Calculated properties

amorphous ternary oxide containing indium and zinc in a mole ratio of 1 to 3, O atom (bonded to 1 In and 3 Zn; 3.28 Å from the defect) at an O vacancy (charge 0; the missing O was bonded to 2 In and 2 Zn; nearest metals Zn at 1.6 Å, In at 2.0 Å, Zn at 2.2 Å, In at 2.6 Å and Zn at 2.7 Å) / HSE06 on r2SCAN geometries (remark: such values missed their lab check; a learned potential made the glass; it may ionize in a larger cell; the sign means little, as η is near 1) / ¹⁷O quadrupolar coupling constant C_Q -2.51 MHz
a 4-atom Al cluster on bare monoclinic HfO2(-111), unreacted with the surface / DFT-PBEsol (remark: the same calculation in r2SCAN+rVV10 missed its lab check) / energy of the heaped or upright form less the flat-lying form 0.29 eV
the reaction Ti(NH2)CpCl3* → TiCp(NH)Cl3* + H* on N/Ti-terminated TiN(100) / harmonic transition-state theory on optB88-vdW//rev-vdW-DF2 (remark: the same calculation in rev-vdW-DF2 missed its lab check on barriers) / log10 of the forward rate coefficient in s⁻¹ at 200 °C -0.6 / log10 of the forward rate coefficient in s⁻¹ at 300 °C 1.7 / log10 of the forward rate coefficient in s⁻¹ at 400 °C 3.3 / log10 of the reverse rate coefficient in s⁻¹ per surface site at 300 °C, for unit coverages of the reacting species 5.9
neutral K atom interacting with a neutral Re atom in vacuum, lowest electronic state found, spin-unrestricted / scalar-relativistic r2SCAN / number of unpaired electrons (nα − nβ) at r = 0.3 Å 0.00 / number of unpaired electrons (nα − nβ) at r = 0.35 Å 0.00 / number of unpaired electrons (nα − nβ) at r = 0.4 Å 0.00 / number of unpaired electrons (nα − nβ) at r = 0.45 Å 0.00 / number of unpaired electrons (nα − nβ) at r = 0.5 Å 0.00 / number of unpaired electrons (nα − nβ) at r = 0.6 Å 0.00
reaction W(Cp)* → W(cyclo[CCHCHCHCH])* + H* on W(110) / harmonic transition-state theory on r2SCAN+rVV10//rev-vdW-DF2 (remark: the same calculation in rev-vdW-DF2 missed its lab check on barriers) / log10 of the forward rate coefficient in s⁻¹ at 200 °C 6.8 / log10 of the forward rate coefficient in s⁻¹ at 300 °C 7.7 / log10 of the forward rate coefficient in s⁻¹ at 400 °C 8.4 / log10 of the reverse rate coefficient in s⁻¹ per surface site at 300 °C, for unit coverages of the reacting species 2.7
Cl-passivated Si(001)-(2×1) with −1.5% biaxial in-plane strain, reaction SiCl2(g) + Cl* → SiCl3* (insertion in a surface bond) at a surface Si atom, 2.29 nm² cell / transition-state theory on ωB97M-V//r2SCAN+rVV10 (remark: not checked against measurements) / log₁₀ of the rate of crossing the barrier from the gas, per free site, in s⁻¹, at p = 1 Torr and T = 400 °C -1.5 / log₁₀ of the rate of crossing the barrier from the gas, per free site, in s⁻¹, at p = 1 Torr and T = 600 °C -0.8 / log₁₀ of the rate of crossing the barrier from the gas, per free site, in s⁻¹, at p = 1 Torr and T = 800 °C -0.4 / log₁₀ of the rate of crossing the barrier from the gas, per free site, in s⁻¹, at p = 1 Torr and T = 1000 °C -0.1 / log10 of the rate constant in s⁻¹ from the adsorbed state at 400 °C 7.1 / log10 of the rate constant in s⁻¹ from the adsorbed state at 600 °C 8.1
Si-doped tetragonal ZrO2 (P42/nmc, 12.5% cation substitution) with dopants sequentially filling adjacent cation planes perpendicular to the a axis of the polar phase, stress-free, Zr28Si4O64 cell / r2SCAN+rVV10 (remark: not checked against measurements; the tetragonal cell is distorted, and is tetragonal only on average) / mean optical dielectric constant 4.84
wurtzite GaN, Na_Ga defect, charge -1, spin 1/2, about Cs symmetry, nucleus: Na with 4 N at 2.19 to 2.26 Å, part of the defect, 2.26 Å from the atom with the most spin / PBEsol on HSE06 geometries / CQ(²³Na) 4.03 MHz / spin density integrated over the atom's Voronoi cell 0.020 electrons
3C-SiC (F-43m), Ag on Si's site / DD-RSH-CAM / zero-phonon energy for hole capture at a centre of charge -1 1.78 eV / reorganisation energy λ for hole capture by a centre of charge -1 0.27 eV / average phonon energy ⟨ħω⟩ for hole trapping at a defect of charge -1 84 meV / S (Huang–Rhys, lower bound) for h⁺ capture at q = -1 3.2 / classical barrier ΔEb for non-radiative hole capture in the -1 charge state 2.11 eV / emission peak energy for radiative hole capture in charge state -1 1.51 eV
low-density a-InGaZnO4 (ρ = 5.24 g/cm³), O atom (bonded to 2 In and 1 Ga at 1.84 to 2.09 Å), defect-free, quenched sample 6 / LAK on r2SCAN geometries (remark: such values missed their lab check; a learned potential made the glass) / ¹⁷O quadrupolar coupling constant C_Q 2.50 MHz
gas-phase dissociative electron attachment e⁻ + iPrCp → C5H4⁻ (SMILES [C]1C=CC=C1) + iPr, parent molecule: isopropylcyclopentadienyl radical / r2SCAN-D4//ωB97X-D3(BJ) (remark: not checked against measurements) / Eth (thermochemical, 0 K) 2.32 eV
elementary step *NH2 + *O → *NH + *OH on the Si-terminated RhSi(011) surface (MnP structure, b < a < c) / rev-vdW-DF2 (remark: this method missed its lab check; the top lies below the separated reactants or products) / energy barrier measured from the isolated adsorbed reactants 0.10 eV
amorphous Si3N4 with 4.3×10¹⁴ cm⁻² NH2 and 4.3×10¹⁴ cm⁻² NH, reaction N-H* + SiH3(NSi2H6) → N-SiH2(NSi2H6)* + H2, 1.16 nm² cell, gas at 10 Pa / transition-state theory on r2SCAN+rVV10 (remark: not checked against measurements; its edge-sharing tetrahedra may be unusually reactive; one patch of a glass that a learned potential made; the slab has a lower form; with estimated vibrations) / lg(A/s⁻¹), desorption of the gaseous product, T = 250 °C 12.6 / log10(k_des/s⁻¹) of the gaseous product at 250 °C 12.7
wurtzite-type GaN with scandium substituted on 41.7% of the cation sites, (0001) film at +1% biaxial strain, one quasi-random Ga28Sc20N48 cell, single domain / DFT (LDA) (remark: not checked against measurements) / piezoelectric tensor component e33 2.60 C m⁻² / piezoelectric tensor component e31 -0.59 C m⁻² / piezoelectric tensor component e15 -0.21 C m⁻² / substrate-clamped piezoelectric coefficient (e31,f) -2.63 C m⁻²
SrPt2As2 (#129), r2SCAN structure / PBEsol + Boltzmann transport with a constant relaxation time (remark: the same calculation in r2SCAN missed its lab check on Hall coefficients for a constant mean free path; so anisotropic that a polycrystal's value can lie far from the mean) / normal Hall coefficient at 295 K (low field along a, negative for n-type conduction) 6.63 ×10⁻¹⁰ m³/C / weak-field ordinary Hall constant at 295 K for a c-axis field (positive if hole-like) -2.38 ×10⁻¹⁰ m³/C / direction-averaged ordinary low-field Hall coefficient RH at 295 K (negative for electrons) 3.63 ×10⁻¹⁰ m³/C
elementary step CH2NH* + * → CH2* + NH* on Co(0001) / rev-vdW-DF2 (remark: this method missed its lab check) / activation energy from the adsorbed reactant 0.84 eV / transition-state energy relative to the gas-phase reactant -0.69 eV
Si4O5N2 on (001) silicon, Si dangling bond (backed by three Si, a model of the Pb1 centre) near the interface, 1.0 Å into the Si from interface 2, total charge 0, reaction: Si-H + HF → Si-F + H2 / DFT (r2SCAN) (remark: one path at one site in one model; not checked against measurements) / reactant-state energy measured from the neutral passivated site and a gas-phase HF molecule at infinite separation 0.27 eV / transition-state energy relative to the isolated neutral passivated site and gas-phase HF 1.60 eV / final-state energy relative to the isolated neutral passivated site and gas-phase HF -0.23 eV / reaction energy ΔEr with non-interacting reactants and non-interacting products -0.80 eV
reaction Al(dmap)I2* → AlI2* + dmap* on Al-terminated θ-CuAl2(001), dmap: 1-dimethylamino-2-propoxide / r2SCAN+rVV10//rev-vdW-DF2 (remark: the same calculation in rev-vdW-DF2 missed its lab check; DFT didn't follow the whole path) / activation energy from the adsorbed reactant 1.26 eV / transition-state energy relative to the gas-phase reactant -0.92 eV
tetragonal (P42/nmc) Hf0.5Zr0.5O2:Sc with Sc at a cation-site fraction of 6.25% and compensating V_O at an O-site fraction of 1.56%, clamped to the polar phase's (001) plane at -1% biaxial strain, in its own lowest orientation, one quasi-random Hf15Zr15Sc2O63 cell / r2SCAN+rVV10 / Z*(Sc), mean 3.97 e / Z*(Hf), mean 5.28 e / Z*(Zr), mean 5.39 e / Z*(O), mean -2.67 e
ordered Ge0.25Si0.75 (#115), Pd_Ge defect, an ordered alloy / hybrid DFT (HSE06) (remark: a charge may not be stable; this method missed its lab check) / lowest stable charge state -1 e
a-Al2O3 with W(110) top and bottom electrodes, Al atom (bonded to 3 O at 1.82 to 1.95 Å and 4 W at 2.71 to 3.21 Å; 2.2 Å into the amorphous Al2O3 from the electrode's outer plane) in a stack / LAK ΔSCF on r2SCAN geometries (remark: atoms' shifts narrowly missed their lab check; one small model of the interface; the stack has a lower, rebuilt form; the shift's zero is unsure by a few tenths of an eV; the frozen core made Al's shifts 12% off in test molecules) / Al 2p core-electron binding energy shift (ΔCEBE), zeroed at the mean for amorphous Al2O3 lying 3 to 5.5 Å from the metal -1.90 eV
TiI3 adsorbed on C54-TiSi2(111) with Si termination / rev-vdW-DF2 / change in zero-point energy upon adsorption 0.01 eV / total net Bader charge summed over the adsorbate atoms -0.18 e / change in work function due to adsorption of one adsorbate per 1.36 nm² 0.10 eV / harmonic ν_max of the adsorbate 206 1/cm
interstitial Ca atom in sp²-bonded a-BN, charge 0, mean over cells' lowest sites / DFT (r2SCAN) (remark: not checked against measurements; the glass is a bond-switching model; the guest binds to a flaw of the glass in some cells; the glass settled further in some cells) / insertion energy relative to bulk Ca -2.46 eV / solution energy relative to an isolated Ca atom -4.57 eV
amorphous phase of Si2N2O, one H2O molecule, at one cell's bottleneck, in a ring of 7 Si, 5 N and 2 O atoms, centred 1.89 Å from the nearest atom of the undisturbed glass, closest contact H to O 1.29 Å / transition-state theory on r2SCAN+rVV10 (remark: not checked against measurements; a learned potential made the glass; may hold only below about 10^2 Pa; for the intact gas, which may also react with the glass; uncertain by an order of magnitude or more; a real film may be far more permeable) / log_10 of the 25 °C dilute-gas permeability through that cell, expressed in mol s⁻¹ m⁻¹ Pa⁻¹ -64.3
CaGaSn (#194), r2SCAN structure / r2SCAN + SOC + Boltzmann transport with a constant relaxation time (remark: the same calculation in r2SCAN missed its lab check on Hall coefficients for a constant mean free path; a component's sign depends on the scattering that is assumed) / normal Hall coefficient at 295 K (low field along a, negative for n-type conduction) -7.96 ×10⁻¹⁰ m³/C / weak-field ordinary Hall constant at 295 K for a c-axis field (positive if hole-like) 6.76 ×10⁻¹⁰ m³/C / direction-averaged ordinary low-field Hall coefficient RH at 295 K (negative for electrons) -3.05 ×10⁻¹⁰ m³/C
COOH on CO-precovered Ru(0001) (9.8 CO/nm²), 1.02 nm² cell / rev-vdW-DF2 / total net Bader charge summed over the adsorbate atoms -0.34 e / adsorption-induced work function shift Δφ -0.39 eV / harmonic ν_max of the adsorbate 3489 1/cm
otherwise hydrogen-covered silicon (001)-(2×1) surface, reaction SiH3CH3(g) → SiH2CH3* + H* (dissociative adsorption; SiH2CH3 goes to the Ge atom and H to the Si atom) at the two atoms of one dimer (bare Si and bare Ge), 2.36 nm² cell / RPBE//r2SCAN+rVV10 (remark: not checked against measurements) / E_ads before reaction (negative = bound) -0.01 eV / E_rxn (product vs. separated reactants) -1.39 eV
α-cristobalite SiO2(101) surface with 4.9 single silanol groups per nm², O atom (in a molecule with no bond to the surface; bonded to C; one of 2 alike) of intact adsorbed CoCp(CO)2, coverage 0.61 per nm² / r2SCAN ΔSCF on r2SCAN+rVV10 geometries (remark: not checked against measurements) / core-level O 1s binding-energy shift (relative to O bonded to C in gaseous CoCp(CO)2) 0.39 eV / initial-state part of the O 1s shift (relative to O bonded to C in gaseous CoCp(CO)2) 0.98 eV / final-state (screening) part of the O 1s shift (relative to O bonded to C in gaseous CoCp(CO)2) -0.59 eV
gas-phase dissociative ionization e⁻ + Fe(C2Me2)(CO)3 → Fe(CO)3 + MeC≡CMe⁺ + 2 e⁻, C2Me2: 2-butyne / B2GP-PLYP-D3(BJ)//ωB97X-D3(BJ) (remark: not checked against measurements; the double hybrid and the other functionals disagree; spin-contaminated) / Eth (thermochemical, 0 K) 12.27 eV
ZrO2:Ce (Pca2₁, Ce on 25% of cation sites), stress-free, one quasi-random Zr24Ce8O64 cell / r2SCAN+rVV10 (remark: not checked against measurements; the polar phase is strongly distorted) / calculated bandgap (counting any defect levels) 2.24 eV
α-Al2O3 (#167), Cd_Al defect, charge -1, no free-carrier scattering, 1e20 defects/cm³ / PBEsol (partly with r2SCAN force constants) + T-matrix and Boltzmann transport (remark: the same calculation in r2SCAN missed its lab check on dopants that give free carriers) / mean inverse phonon lifetime at 2 THz from the defect mass difference alone 1.1 ns⁻¹ / mean inverse phonon lifetime at 3 THz from the defect mass difference alone 9.8 ns⁻¹ / mean inverse phonon lifetime at 4 THz from the defect mass difference alone 89 ns⁻¹ / mean inverse phonon lifetime at 6 THz from the defect mass difference alone 130 ns⁻¹ / mean inverse phonon lifetime at 8 THz from the defect mass difference alone 73 ns⁻¹ / mean inverse phonon lifetime at 12 THz from the defect mass difference alone 38 ns⁻¹
intermediate in the aqueous cleavage of the Si-C bond of Si(OH)3-CH2NH2 (a cluster model of a low-k film, as made or after a plasma) by HF, 3 further explicit waters, etchant at 1 mol/L, associative path; at this point: adduct / ωB97M-V/SMD//B3LYP-D4 / Wiberg index of the scissile Si–C bond to the leaving group 0.69 / IAO charge on the central Si atom 1.83 e / IAO partial charge of the leaving carbon atom -0.59 e / Si–F Wiberg index for the newly created bond 0.46